| Crystal | System | Theory | Remark | Result |
|---|---|---|---|---|
| the second transition state in the aqueous cleavage of the Si-O bond of Si(OSiH3)2F-OSiH3 (a cluster model of SiO2) by HF with H3PO4 | 3 further explicit waters, etchant at 1 mol/L, its parts already together, associative path; at this point: H transfer | B3LYP-D4/C-PCM | - | Si–O(leaving group) distance 1.838 angstrom; magnitude of the imaginary wavenumber 496 1/cm |
| first intermediate in the aqueous cleavage of the Si-O bond of Si(CH3)(OH)2-OSiH3 (a cluster model of a low-k organosilicate) by HF | 3 further explicit waters, etchant at 1 mol/L, associative path; at this point: adduct | B3LYP-D4/C-PCM | - | Si–O(leaving group) distance 1.814 angstrom; Si–F bond distance (new bond) 1.772 angstrom; entering group–reaction centre–leaving group bond angle 173 deg |
| second transition state in the aqueous cleavage of the Si-O bond of Si(OH)3-OH by NH3 | 3 further explicit waters, etchant at 1 mol/L, associative path; at this point: 2 H transfers | B3LYP-D4/C-PCM | - | Si–O(leaving group) distance 1.862 angstrom; magnitude of the imaginary wavenumber 816 1/cm |
| the first transition state in the aqueous cleavage of the Si-O bond of Si(OH)2-O in the ring Si(OH)2O(Si(OH)2O)2 (a cluster model of strained SiO2) by HF with H3O⁺ | 3 further explicit waters, etchant at 1 mol/L, its parts already together, associative path; at this point: Si-F forms and H transfer | B3LYP-D4/C-PCM | - | Si–O(leaving group) distance 1.680 angstrom; magnitude of the imaginary wavenumber 190 1/cm; length of the partially formed Si-F bond 2.168 angstrom; angle of the bond being formed to the leaving-group bond 177 deg |
| fourth transition state in the aqueous cleavage of the Si-O bond of SiF3-OB(OH)2 (a cluster model of borosilicate glass) by HF | 3 further explicit waters, etchant at 1 mol/L, associative path; at this point: Si-O breaks | B3LYP-D4/C-PCM | - | Si–O(leaving group) distance 3.054 angstrom; magnitude of the imaginary wavenumber 49 1/cm |
| the first transition state in the aqueous cleavage of the Si-O bond of Si(OSiH3)(OH)F-OSiH3 (a cluster model of SiO2) by HF with H3O⁺ | 3 further explicit waters, etchant at 1 mol/L, its parts already together, associative path; at this point: Si-F forms and H transfer | B3LYP-D4/C-PCM | - | Si–O(leaving group) distance 1.616 angstrom; magnitude of the imaginary wavenumber 198 1/cm; length of the partially formed Si-F bond 2.192 angstrom; angle of the bond being formed to the leaving-group bond 84 deg |
| Si(OH)3-OSi(OH)3 in water | initial state, bond at the dash not yet attacked | B3LYP-D4/C-PCM | - | Si–O(leaving group) distance 1.624 angstrom |
| first transition state in the aqueous cleavage of the Si-O bond of SiH3-OH by HF with H3O⁺ | 3 further explicit waters, etchant at 1 mol/L, its parts already together, associative path; at this point: Si-F forms and 3 H transfers | B3LYP-D4/C-PCM | - | Si–O(leaving group) distance 1.760 angstrom; magnitude of the imaginary wavenumber 240 1/cm; length of the partially formed Si-F bond 2.185 angstrom; angle of the bond being formed to the leaving-group bond 176 deg |
| aqueous Si(OH)3-OB(OH)3⁻ | initial state, bond at the dash not yet attacked | B3LYP-D4/C-PCM | continuum solvation is poor at so high a charge | Si–O(leaving group) distance 1.614 angstrom |
| the second transition state in the aqueous cleavage of the Si-O bond of Si(OH)F2-OSiH3 (a cluster model of SiO2) by water (helped by F⁻) | 3 further explicit waters, etchant at 1 mol/L, associative path; at this point: Si-O breaks and H transfer | B3LYP-D4/C-PCM | - | Si–O(leaving group) distance 2.208 angstrom; magnitude of the imaginary wavenumber 147 1/cm |
| fourth transition state in the aqueous cleavage of the Si-O bond of Si-OH at a corner of the cage Si4O6, whose other corners bear H (a cluster model of SiO2) by F⁻ | 3 further explicit waters, etchant at 1 mol/L, associative path; at this point: Si-O breaks | B3LYP-D4/C-PCM | - | Si–O(leaving group) distance 2.686 angstrom; magnitude of the imaginary wavenumber 112 1/cm |
| reactant complex (RC) for CH3CH2OH + Si(OH)(OSiH3)3 → H2O + Si(OSiH3)3(OCH2CH3) in the gas phase | singlet; second reactant: a molecular model of a lone silanol; surface modeled: silica | ωB97X-D3(BJ) | - | Si-O bond distance (bond that forms during the reaction) 3.62 angstrom; Si-O Mayer bond order (bond formed by the reaction) 0.00 |
| gas-phase reaction Si(CH3)3(N(CH3)2) + SiF(OH)(OSiH3)2 → Si(CH3)3(OSiF(OSiH3)2) + HN(CH3)2 | second reactant: a molecular model of a silanol beside a fluoride; surface modeled: silica | ωB97X-D3(BJ) | - | Si-O bond length in the first product (bond formed by the reaction) 1.67 angstrom; Mayer bond order (MBO) of the newly formed Si–O bond in the first product 1.02; q(Si) at the reaction center of product 1 (Hirshfeld) 0.46 e; new H–N bond length in the second product 1.01 angstrom; second-product Mayer bond order for the newly created H–N bond 0.98 |
| the second intermediate in the aqueous cleavage of the Si-O bond of Si(OSiH3)(OH)2-OSiH3 (a cluster model of SiO2) by water (helped by H2SO4) | 3 further explicit waters, etchant at 1 mol/L, its parts already together, associative path; at this point: adduct | B3LYP-D4/C-PCM | - | Si–O(leaving group) distance 1.927 angstrom |
| gaseous Si(O)Me2⁺ | doublet, cation of: dimethyloxosilicon | ωB97X-D3(BJ) | - | Si–O distance 1.617 angstrom; distance from central Si to ligand C 1.822 angstrom; C–Si–C interatomic angle 130 deg; angle subtended at Si by C and O 115 deg |
| gaseous Si(O)HMe⁺ | doublet, cation of: hydrido(methyl)oxosilicon | ωB97X-D3(BJ) | the ion is at best metastable | Si–O distance 1.613 angstrom; distance from central Si to ligand H 1.470 angstrom; Si–C distance 1.816 angstrom; angle subtended at Si by C and H 130 deg; angle subtended at Si by C and O 119 deg; angle subtended at Si by H and O 111 deg |
| second transition state in the aqueous cleavage of the Si-O bond of SiF3-OPO(OH)2 (a cluster model of phosphosilicate glass) by HF2⁻ | 3 further explicit waters, etchant at 1 mol/L, associative path; at this point: 2 H transfers | B3LYP-D4/C-PCM | - | Si–O(leaving group) distance 1.659 angstrom; magnitude of the imaginary wavenumber 399 1/cm |
| third transition state in the aqueous cleavage of the Si-O bond of SiH2(OH)-OSiH3 (a cluster model of hydrogen silsesquioxane) by HF | 3 further explicit waters, etchant at 1 mol/L, associative path; at this point: Si-O breaks | B3LYP-D4/C-PCM | - | Si–O(leaving group) distance 2.590 angstrom; magnitude of the imaginary wavenumber 104 1/cm |
| the second transition state in the aqueous cleavage of the Si-O bond of Si(OSiH3)2(OH)-OH (a cluster model of SiO2) by F⁻ | 3 further explicit waters, etchant at 1 mol/L, associative path; at this point: Si-O breaks and 2 H transfers | B3LYP-D4/C-PCM | - | Si–O(leaving group) distance 2.254 angstrom; magnitude of the imaginary wavenumber 146 1/cm |
| second transition state in the aqueous cleavage of the Si-O bond of Si(OH)2-O in the ring Si(OH)2O(Si(OH)2O) (a cluster model of strained SiO2) by HF | 3 further explicit waters, etchant at 1 mol/L, associative path; at this point: Si-O breaks and H transfer | B3LYP-D4/C-PCM | - | Si–O(leaving group) distance 1.949 angstrom; magnitude of the imaginary wavenumber 396 1/cm |
| the first transition state in the aqueous cleavage of the Si-O bond of SiF3-OSi(OH)3 (a cluster model of SiO2) by water (helped by NH3) | 3 further explicit waters, etchant at 1 mol/L, associative path; at this point: Si-O forms | B3LYP-D4/C-PCM | - | Si–O(leaving group) distance 1.580 angstrom; magnitude of the imaginary wavenumber 55 1/cm; length of the partially formed Si-O bond 2.612 angstrom; angle of the bond being formed to the leaving-group bond 82 deg |
| second transition state in the aqueous cleavage of the Si-O bond of SiH3-OH by HF2⁻ | 3 further explicit waters, etchant at 1 mol/L, associative path; at this point: 2 H transfers | B3LYP-D4/C-PCM | - | Si–O(leaving group) distance 1.871 angstrom; magnitude of the imaginary wavenumber 539 1/cm |
| TS2 of the aqueous Si(OH)3-OSi(OH)3 + H2O reaction assisted by H3PO4 (Si–O cleavage, cluster model of SiO2) | 3 further explicit waters, etchant at 1 mol/L, associative path; at this point: H transfer | B3LYP-D4/C-PCM | - | Si–O(leaving group) distance 1.856 angstrom; magnitude of the imaginary wavenumber 458 1/cm |
| second transition state in the aqueous cleavage of the Si-O bond of Si(OSiH3)(CH3)2-OSiH3 (a cluster model of a low-k organosilicate) by water | 3 further explicit waters, in pure water, associative path; at this point: H transfer | B3LYP-D4/C-PCM | - | Si–O(leaving group) distance 1.836 angstrom; magnitude of the imaginary wavenumber 497 1/cm |